Relaxed structures from a DFT study of these cases:
- bulk polar (Pca21) ZrO2; stress-free
- bulk bcc Mo; stress-free
- a shorted capacitor of polar (Pca21) ZrO2 (001) between Mo(110) electrodes; 8 cation planes thick, bcc Mo strained to fit the film, abrupt single-domain model

They can include metastable forms, forms that only their symmetry keeps from distorting, and reference structures, such as a clean host or a free molecule. Many lattices were held, and may come from another functional. Learned potentials proposed many of the starting structures, and made any amorphous part.

A periodic stack of film and electrode (55 Mo, 3 N, 93 O and 48 Zr atoms), relaxed in r2SCAN+rVV10 with its third lattice vector free:
199
Lattice="5.2694 0 0 0 15.1772 0 -1.927 -4.1054 31.6027" pbc="T T T"
Zr 5.146 5.04 0.022
O 0.847 1.582 0.582
O 3.434 6.044 0.66
O 3.424 11.1 0.682
O 0.802 11.672 0.749
O 3.532 1.007 0.825
O 0.874 6.609 0.834
O 1.469 3.963 1.069
O 4.034 8.633 1.139
O 4.09 3.638 1.192
O 1.405 9.105 1.157
O 4.036 13.687 1.177
O 1.41 14.168 1.179
Zr 0.17 2.542 2.388
Zr 2.758 5.016 2.425
Zr 2.789 10.079 2.426
Zr 0.168 12.73 2.449
Zr 2.815 -0.115 2.483
Zr 0.16 7.706 2.466
O 1.928 1.579 3.191
O 4.527 6.024 3.196
O 4.559 11.069 3.227
O 4.569 0.944 3.272
O 1.899 6.646 3.281
O 1.929 11.724 3.25
O 3.797 3.654 3.703
O 1.162 3.948 3.651
O 3.829 8.706 3.716
O 1.207 9.047 3.727
O 1.22 14.091 3.745
O 3.86 13.733 3.753
Zr -0.144 -0.084 5.027
Zr 2.489 2.613 4.966
Zr -0.157 4.988 4.954
Zr 2.482 7.688 5.007
Zr -0.157 10.052 5.001
Zr 2.481 12.735 5.023
O 3.358 0.941 5.767
O 0.733 1.598 5.758
O 3.368 6.007 5.753
O 0.718 6.664 5.76
O 3.36 11.062 5.778
O 0.722 11.725 5.78
O 4.081 3.623 6.248
O 1.445 3.984 6.231
O 4.071 8.687 6.278
O 1.434 9.049 6.281
O 4.067 13.738 6.303
O 1.435 14.099 6.301
Zr 0.168 2.618 7.522
Zr 2.805 4.986 7.515
Zr 0.17 7.675 7.539
Zr 2.806 -0.07 7.557
Zr 2.801 10.045 7.554
Zr 0.168 12.736 7.565
O 4.567 0.938 8.308
O 1.93 1.609 8.296
O 4.564 5.994 8.288
O 1.935 6.668 8.292
O 4.563 11.057 8.315
O 1.927 11.726 8.325
O 3.849 3.62 8.801
O 1.217 3.982 8.796
O 3.854 8.682 8.827
O 1.217 9.043 8.828
O 1.216 -1.075 8.85
O 3.849 13.74 8.85
Zr -0.164 -0.082 10.105
Zr 2.486 2.618 10.074
Zr -0.146 4.981 10.063
Zr 2.485 7.681 10.084
Zr -0.148 10.044 10.095
Zr 2.471 12.747 10.113
O 0.709 1.611 10.824
O 3.356 5.99 10.82
O 0.715 6.674 10.824
O 3.349 11.058 10.849
O 3.347 0.934 10.861
O 0.714 11.729 10.873
O 4.071 3.62 11.342
O 4.054 -1.442 11.406
O 1.416 -1.071 11.409
O 1.434 3.98 11.351
O 4.068 8.686 11.375
O 1.436 9.047 11.371
Zr 0.157 2.595 12.609
Zr 2.816 4.983 12.6
Zr 0.185 7.681 12.615
Zr 2.802 10.07 12.633
Zr 2.809 -0.084 12.66
Zr 0.169 12.739 12.67
O 1.958 6.689 13.348
O -0.712 0.92 13.419
O 1.924 1.618 13.361
O -0.687 5.986 13.367
O -0.706 11.044 13.402
O 1.927 11.744 13.425
O 3.885 3.585 13.889
O 1.253 4.006 13.904
O 3.891 8.657 13.931
O 1.249 9.08 13.927
O 3.865 -1.477 13.981
O 1.231 -1.043 13.992
Zr 2.358 2.645 15.177
Zr -0.21 4.923 15.152
Zr 2.403 7.751 15.171
Zr -0.27 9.992 15.22
Zr -0.288 -0.14 15.268
Zr 2.344 12.807 15.27
O 1.065 1.259 16.005
O 1.134 6.331 15.969
O 3.772 6.339 16.044
O 3.677 1.264 16.093
O 1.03 11.414 16.085
O 3.672 11.364 16.053
O 3.662 3.847 16.372
O 1.041 8.824 16.447
O 3.61 -1.22 16.545
O 1.033 3.753 16.48
O 3.669 8.869 16.514
O 0.966 -1.288 16.582
Zr 2.273 0.183 17.55
Zr 2.489 5.222 17.488
Zr -0.227 7.454 17.532
Zr -0.407 2.543 17.617
Zr 2.29 10.282 17.582
Zr -0.376 12.428 17.651
O 2.938 1.963 18.424
O 0.713 5.753 18.385
O 0.445 0.882 18.486
N 0.468 10.62 18.699
N 3.038 12.013 18.678
N 3.481 6.58 18.764
Mo -0.583 4.971 19.936
Mo 2.643 3.478 19.992
Mo 1.771 6.589 20.043
Mo 4.021 10.468 19.975
Mo 1.326 12.041 20.026
Mo 0.582 -0.503 20.119
Mo 1.312 9.197 20.108
Mo 3.586 -1.761 20.16
Mo -1.125 7.892 20.213
Mo 3.028 0.827 20.314
Mo 0.264 2.201 20.288
Mo 1.025 4.393 22.204
Mo 3.352 5.712 22.174
Mo 0.466 7.105 22.247
Mo -0.381 -2.555 22.265
Mo 2.029 -1.179 22.314
Mo 1.575 1.597 22.341
Mo -1.343 3.022 22.261
Mo 2.888 8.535 22.276
Mo 0.064 9.931 22.272
Mo 2.479 11.269 22.254
Mo -0.802 0.209 22.35
Mo 2.469 3.703 24.438
Mo -0.408 5.052 24.417
Mo 1.989 6.435 24.43
Mo -0.905 7.799 24.398
Mo 1.489 9.204 24.422
Mo -1.36 10.59 24.438
Mo 3.466 -1.862 24.458
Mo 0.613 -0.479 24.471
Mo 3.004 0.928 24.483
Mo 0.094 2.324 24.48
Mo 1.055 11.959 24.471
Mo -0.883 0.194 26.627
Mo 1.508 1.598 26.643
Mo 1.037 4.394 26.646
Mo 0.538 7.105 26.571
Mo 2.973 8.514 26.581
Mo 0.076 9.869 26.574
Mo 2.458 11.268 26.625
Mo -0.394 -2.514 26.662
Mo 2.014 -1.191 26.683
Mo -1.339 3.045 26.671
Mo 3.411 5.746 26.653
Mo 1.486 9.086 28.625
Mo -1.257 10.607 28.634
Mo 3.017 0.923 28.715
Mo 0.199 2.256 28.666
Mo 1.946 6.537 28.707
Mo 0.506 -0.576 28.815
Mo -0.404 5.238 28.83
Mo -0.951 7.806 28.825
Mo 1.071 -3.328 28.87
Mo 3.276 -1.988 28.89
Mo 2.454 3.575 28.885
O -0.564 0.886 30.067
O 2.227 -0.408 30.197
O 1.453 5.112 30.202
O -1.214 9.377 30.346
O -1.293 4.251 30.422
O 1.378 10.273 30.378
Zr 0.532 3.592 31.507
Zr 3.169 5.956 31.52
Zr 0.514 8.663 31.514
Zr 3.159 10.96 31.474
Zr 0.692 -1.56 31.567

A periodic stack of film and electrode (55 Mo, 3 N, 93 O and 48 Zr atoms), relaxed in r2SCAN+rVV10 with its third lattice vector free:
199
Lattice="5.2694 0 0 0 15.1772 0 0.3676 6.7553 31.7182" pbc="T T T"
Zr 5.099 4.897 0.014
O 3.39 0.966 0.657
O 0.759 1.622 0.66
O 3.355 5.964 0.744
O 0.732 6.619 0.662
O 3.321 11.024 0.67
O 0.71 11.722 0.652
O 1.35 9.064 1.055
O 4.041 13.739 1.112
O 3.994 8.623 1.205
O 1.399 14.136 1.213
O 4.017 3.588 1.256
O 1.396 3.961 1.266
Zr 0.164 2.608 2.524
Zr 2.781 4.958 2.535
Zr 0.13 7.626 2.456
Zr 2.745 10.027 2.463
Zr 0.132 12.726 2.455
Zr 2.799 15.114 2.461
O 4.571 0.898 3.192
O 1.928 1.609 3.221
O 4.558 5.957 3.228
O 1.912 6.675 3.187
O 4.516 11.027 3.163
O 1.886 11.724 3.179
O 3.812 8.659 3.728
O 1.173 9.032 3.678
O 3.826 13.714 3.705
O 1.194 14.091 3.736
O 3.852 3.581 3.785
O 1.208 3.977 3.793
Zr 2.446 7.663 5.014
Zr 5.069 10.024 4.995
Zr 2.44 12.728 5.005
Zr 5.095 15.075 5.022
Zr 2.453 2.607 5.063
Zr 5.081 4.959 5.069
O 3.293 5.948 5.725
O 0.668 6.678 5.718
O 3.302 11.014 5.696
O 0.666 11.734 5.701
O 3.319 16.075 5.738
O 0.68 1.603 5.754
O 4.015 3.584 6.323
O 1.382 3.975 6.326
O 4.018 8.649 6.269
O 1.38 9.046 6.251
O 4.023 13.705 6.271
O 1.39 14.096 6.281
Zr 2.769 10.02 7.542
Zr 0.143 2.608 7.594
Zr 2.776 4.967 7.593
Zr 0.135 7.666 7.555
Zr 0.138 12.715 7.551
Zr 2.774 15.079 7.564
O 4.567 5.937 8.24
O 1.923 6.689 8.235
O 4.551 11.005 8.226
O 1.923 11.741 8.229
O 4.544 16.078 8.287
O 1.912 16.775 8.308
O 3.833 8.644 8.81
O 1.201 9.047 8.803
O 3.836 13.709 8.824
O 1.202 14.095 8.821
O 3.843 3.582 8.856
O 1.209 3.974 8.863
Zr 2.458 2.615 10.139
Zr 5.077 4.967 10.125
Zr 2.435 7.666 10.095
Zr 5.069 10.017 10.085
Zr 2.443 12.714 10.091
Zr 5.098 15.076 10.098
O 3.27 5.92 10.741
O 0.639 6.708 10.734
O 3.282 10.993 10.742
O 0.64 11.761 10.737
O 3.348 16.092 10.86
O 0.694 16.766 10.866
O 3.998 8.637 11.349
O 1.36 9.059 11.346
O 4.022 3.577 11.397
O 1.384 3.981 11.4
O 4.031 13.719 11.369
O 1.395 14.102 11.373
Zr 5.412 7.675 12.628
Zr 2.775 10.006 12.621
Zr 0.147 12.702 12.624
Zr 2.789 15.067 12.638
Zr 2.792 4.995 12.655
Zr 0.169 17.794 12.672
O 4.627 5.882 13.198
O 1.969 6.757 13.185
O 4.577 10.968 13.218
O 1.955 11.785 13.215
O 1.94 16.784 13.37
O 4.499 16.138 13.557
O 3.906 3.58 13.932
O 1.264 3.974 13.942
O 3.851 8.618 13.889
O 1.218 9.081 13.891
O 3.858 13.703 13.912
O 1.229 14.12 13.93
Zr 5.053 5.012 15.165
Zr 2.386 7.712 15.154
Zr 5.025 10.022 15.154
Zr 2.396 12.645 15.151
Zr 5.09 14.979 15.203
Zr 2.53 17.802 15.175
O 3.177 5.877 15.556
O 0.575 6.776 15.581
O 3.184 10.902 15.659
O 0.556 11.796 15.681
O 1.036 16.55 15.905
O 1.326 3.86 16.413
O 3.884 13.709 16.43
O 3.807 16.331 16.436
O 3.957 3.662 16.526
O 3.901 8.595 16.456
O 1.211 9.121 16.467
O 1.321 14.003 16.559
Zr 5.363 17.613 17.462
Zr 2.67 5.097 17.583
Zr 5.358 7.689 17.658
Zr 2.749 9.855 17.727
Zr 5.298 12.744 17.738
Zr 2.726 14.991 17.728
O 4.61 5.826 17.881
O 2.026 6.982 17.89
O 4.13 11.196 18.133
O 1.464 11.375 18.491
O 1.726 16.632 18.508
O 1.014 4.155 18.907
Mo 4.836 5.648 19.959
Mo 2.143 7.302 20.021
Mo 0.739 15.363 20.123
Mo 4.4 8.538 20.23
Mo 1.487 9.938 20.209
Mo 4.058 11.31 20.239
Mo 1.356 12.712 20.203
Mo 3.732 14.048 20.204
Mo 3.089 16.843 20.215
Mo 2.558 4.426 20.335
Mo 5.362 18.126 20.381
Mo 3.55 6.471 22.306
Mo 0.667 7.796 22.278
Mo 3.044 9.218 22.332
Mo 5.475 10.614 22.329
Mo 2.613 11.995 22.344
Mo 2.149 14.758 22.349
Mo 1.153 5.116 22.363
Mo 5.039 13.359 22.359
Mo 4.547 16.073 22.366
Mo 1.67 17.465 22.374
Mo 4.063 18.876 22.375
Mo 4.985 5.769 24.509
Mo 2.148 7.16 24.49
Mo 4.535 8.526 24.49
Mo 1.639 9.882 24.48
Mo 4.036 11.288 24.512
Mo 1.17 12.674 24.512
Mo 3.569 14.046 24.544
Mo 0.701 15.421 24.533
Mo 5.48 18.162 24.543
Mo 2.583 19.577 24.526
Mo 3.096 16.807 24.552
Mo 3.531 6.425 26.692
Mo 0.668 7.813 26.691
Mo 3.085 9.188 26.676
Mo 5.488 10.612 26.699
Mo 2.612 11.977 26.67
Mo 5.045 13.396 26.704
Mo 2.13 14.775 26.726
Mo 1.661 17.483 26.717
Mo 4.052 18.857 26.695
Mo 1.164 20.26 26.65
Mo 4.519 16.117 26.756
Mo 1.637 9.842 28.733
Mo 4.06 11.249 28.69
Mo 2.544 19.571 28.825
Mo 2.213 7.24 28.858
Mo 4.496 8.489 28.85
Mo 1.339 12.711 28.859
Mo 3.549 13.999 28.865
Mo 5.395 18.241 28.851
Mo 5.117 20.975 28.888
Mo 0.627 15.593 28.953
Mo 2.961 16.75 28.993
O 4.813 12.673 30.008
N 4.282 19.506 30.09
N 4.155 15.475 30.237
N 1.579 20.915 30.199
O 4.439 10.027 30.418
O 1.744 11.01 30.439
Zr 2.858 9.401 31.675
Zr 2.874 14.389 31.712
Zr 5.379 16.802 31.686
Zr 2.799 19.501 31.671
Zr 5.56 21.874 31.691
